First-principles data

[DFT-HSE06] MgO, F_{O}-F_{O} associate, charge +1, spin 1/2, about D2h symmetry, nucleus: O with 6 Mg at 2.02 to 2.14 Å, 2.02 Å from the atom with the most spin, mean of 4 alike (remark: this charge is never the stable one; the sign means little, as η is near 1): ¹⁷O quadrupolar coupling constant CQ = -0.26 MHz, EFG asymmetry parameter η = 0.94
[optB88-vdW//rev-vdW-DF2] CHCCHCH(O)CCHC* → CHCCH(O)CHCCH* + C* on Rh(100) (remark: the same calculation in rev-vdW-DF2 missed its lab check): reaction barrier measured from the adsorbed reactant = 1.05 eV
[r2SCAN+rVV10] slab model of the orthorhombic Pca21 ZrO2 (010) surface (free-standing, 6 cation layers), polar axis: c, adsorbed HCl: 1 per face, cell area: 27 Å² (remark: not checked against measurements; the bare film is only metastable; sensitive to the arrangement of H): ionisation potential shift relative to the clean slab (measured from the bulk valence band maximum, averaged over the two faces) = 0.63 eV
[HISS] monoclinic HfO2 (P21/c), F_{O}-Ba_{Hf} associate, 3-fold Hf-coordinated O site, mean distance 2.08 Å, total magnetic moment 0 μB for q = +1 and 1 μB for q = 0 (remark: one charge is never the lowest (negative U)): mass-weighted lattice relaxation ΔQ between the +1 and 0 charge states = 4.68 amu^½ Å, maximum atomic displacement between charge states +1 and 0 = 0.46 angstrom
[DFT-HSE06] InGaZnO4 (P2/m), Zn on Ga's site next to a vacancy of O, Ga and Zn ordered in rows, charge 0, spin 1/2, on the O site with 2 Ga and 2 Zn at a mean 1.99 Å, about Cs symmetry, nucleus: O with 2 Ga at 1.87 to 1.95 Å and 2 Zn at 2.05 to 2.21 Å, 2.21 Å from the atom with the most spin, mean of 2 alike (remark: this charge is never the stable one): isotropic hyperfine parameter a for ¹⁷O = -57.3 MHz, axial component of the ¹⁷O hyperfine tensor, (A∥ − A_iso)/2 = -5.32 MHz, Voronoi spin population of the atom = 0.042 electrons, Ns↑ − Ns↓ in the atom's PAW sphere = 0.006 electrons, site-projected net spin of p character (PAW sphere) = 0.024 electrons
[HSE06 on r2SCAN geometries] a-InGaO (In:Ga = 1:2), O atom (bonded to 1 In and 2 Ga; 2.53 Å from the defect) at an O vacancy holding one H (charge +1; as H on metal; the missing O was bonded to 3 Ga; nearest metals Ga at 1.6 Å, Ga at 2.8 Å, Ga at 2.9 Å, In at 3.1 Å and Ga at 3.5 Å) (remark: such values missed their lab check; a learned potential made the glass): ¹⁷O NMR quadrupolar coupling parameter C_Q = 5.20 MHz
[optB86b-vdW on r2SCAN geometries] cubic AlRh (Pm-3m), Ga impurity, chemical potentials bounded by the elemental phases or spontaneous vacancy formation, competing compounds not considered (remark: the same calculation in r2SCAN missed its lab check): equilibrium activation energy for diffusion by the Al vacancy mechanism, relative to its most stable site (Rh-rich limit) = 1.88 eV, activation energy for Al-vacancy-mediated diffusion at equilibrium under Al-rich conditions, referenced to the most stable site = 3.61 eV
[DFT-HSE06] 4H-SiC (P63mc), Si on C's site next to interstitial F, on the quasi-cubic site of C, net spin 1 μB at charge +2 and 0 μB at charge +1, in a metastable form at charge +1 (remark: one charge is never the lowest (negative U); the carrier changes its orbital on the way; from an extrapolated curve; such barriers missed their lab check, and real ones can be far lower): classical e⁻ capture barrier (CCD curve crossing, q_initial = +2) = 0.99 eV, classical thermal barrier for hole capture from the 1D configuration-coordinate model, starting charge state +1 = 0.05 eV
[rev-vdW-DF2 with spin-orbit coupling] bilayer of GaSe-type Ga2SSe (S-Ga-Ga-Se from the bottom) on H-MoTe2 in AbA CaaC stacking, stacking sequence read from the bottom up, capital letters denote anions, lattice-matched by strain (remark: not checked against measurements): valence-band maximum (VBM) at K vs. vacuum above the slab = -4.768 eV, contribution of layer 1 from the bottom to the valence band maximum = 100 %, contribution of layer 2 from the bottom to the valence band maximum = 0.00 %, conduction band minimum at K relative to the top vacuum level = -3.942 eV, wavefunction weight on layer 1 from the bottom at the conduction band edge Ec = 100 %, wavefunction weight on layer 2 from the bottom at the conduction band edge Ec = 0.00 %
[DFT-HSE06] V_N–H pair near the SiO2/GaN heterointerface on the polar faces, in the GaN, 1.3 Å away from interface 1 with SiO2, gallium face (0001) (remark: one site in one model; the passivant doesn't stay bonded at the defect; includes a wider rearrangement of the stack; not checked against measurements): energy required to remove the H atom to a free neutral atom at fixed defect charge -2 = 3.00 eV
[DFT-HSE06] interstitial O near the interface of GeO2 on Ge(001), 0.6 Å into the amorphous GeO2 from interface 1, bonded to 2 Ge at charge 0, bonded to 2 Ge at charge -2, Fermi level at the VBM of Ge, against O2 molecules (remark: one site in one model; the defect moves or rebonds away from this site; not checked against measurements): E_f (q = 0) = -2.30 eV
[DFT-HSE06] O vacancy with added N near the amorphous SiO2/amorphous InGaZnO4 interface, 5.6 Å from interface 1 on the amorphous SiO2 side (remark: one site in one model): spin-only total magnetic moment of the supercell, charge state +1 = 0.00 μ_B, shortest bond distance from the N atom, to a neighbouring O, charge state +1 = 1.550 angstrom, atomic charge of N in the intrinsic atomic orbital basis, charge state +1 = -0.65 e
[PBEsol on r2SCAN geometries] single interstitial Rh atom in a-GeSe, in the 0 charge state, mean over the most stable site of each cell (remark: not checked against measurements; a learned potential made the glass): solution energy relative to bulk Rh = -0.82 eV, solution energy (atomic Rh reference) = -7.49 eV
[r2SCAN+rVV10] shorted MIM capacitor with a wurtzite Al0.67Sc0.33N(0001) dielectric and Mo(110) electrodes, 8 cation planes thick, ordered alloy with zigzag chains of the rarer cation, bcc Mo strained to fit the film, abrupt single-domain model, with Al in place of the metal of the electrode's first plane at its top interface, polarized away from the top interface, planes counted from the interface that the polarization points away from (remark: not checked against measurements; an electrode reconstructed): layer-projected DOS at the Fermi energy, cation layer 7 = 0.010 per eV per cation, layer-projected DOS at the Fermi energy, cation layer 8 = 0.047 per eV per cation
[PBEsol ΔSCF on r2SCAN+rVV10 geometries] silanol-terminated α-quartz SiO2(0001) slab (geminal SiOH: 9.7 nm⁻²), S atom (bonded to O and Si of the surface) of reacted atomic S (turned into HOS (with OH from the slab, on Si)), coverage = 0.70/nm2 (remark: not checked against measurements; other products may be lower): S 2p3/2 CLS relative to S coordinated to 2 H in an isolated H2S molecule = -0.69 eV
[r2SCAN+rVV10 + transition-state theory with a kT/h prefactor] Si DB with three O nearest neighbours near the Si(001)/SiO2 interface (model #3), 3.6 Å into the amorphous SiO2 from interface 2, total charge 0, reaction: Si-H + HCl → Si-Cl + H2 (remark: one path at one site in one model; not checked against measurements): base-10 logarithm of the zero-point-corrected forward rate in s⁻¹ at 125 °C = -6.0, base-10 logarithm of the zero-point-corrected forward rate in s⁻¹ at 400 °C = 2.0, log10 of the ZPE-corrected reverse rate constant in s⁻¹ at 125 °C = -13.3, log10 of the ZPE-corrected reverse rate constant in s⁻¹ at 400 °C = -2.3